Simulation summary

## cubic BaF2(111)/orthorhombic MoO3(100) heterointerface
r²SCAN+rVV10 with HSE06 band edges results
VBO (BaF2 relative to MoO3): 0.660 eV
CBO (BaF2 relative to MoO3): 6.29 eV

## I-42d CaGeN2(110) on R-3m RbTmO2(10-14)
r²SCAN+rVV10 with HSE06 band edges results
remark: 4f levels left out
VBO (CaGeN2 relative to RbTmO2): 1.57 eV
CBO (CaGeN2 relative to RbTmO2): 0.461 eV

## hexagonal MgTe(10-10)/hexagonal MoSe2(0001) heterointerface
r²SCAN+rVV10 with HSE06 band edges results
VBO (MgTe relative to MoSe2): -0.481 eV
CBO (MgTe relative to MoSe2): 1.23 eV

## rhombohedral CrI3(0001)/hexagonal WSe2(0001) heterointerface
r²SCAN+rVV10 with HSE06 band edges results
VBO (CrI3 relative to WSe2): -0.749 eV
CBO (CrI3 relative to WSe2): -0.685 eV

## cubic BN(110)/trigonal GeO2(10-10) heterointerface, fit 3
r²SCAN+rVV10 with HSE06 band edges results
VBO (BN relative to GeO2): 1.72 eV
CBO (BN relative to GeO2): 2.08 eV

## tetragonal ZrO2(001)/cubic MgAl2O4(100) heterointerface
r²SCAN+rVV10 with HSE06 band edges results
VBO (ZrO2 relative to MgAl2O4): 0.916 eV
CBO (ZrO2 relative to MgAl2O4): -0.661 eV

## C2/c ZnSiO3(100) on I41/amd NbBO4(110)
r²SCAN+rVV10 with HSE06 band edges results
VBO (ZnSiO3 relative to NbBO4): 0.00429 eV
CBO (ZnSiO3 relative to NbBO4): 1.25 eV

## Pca21 ZrO2(110) on P-4m2 AlInAs2(100) [zincblende (110)]
r²SCAN+rVV10 with HSE06 band edges results
VBO (ZrO2 relative to AlInAs2): -3.73 eV
CBO (ZrO2 relative to AlInAs2): 0.377 eV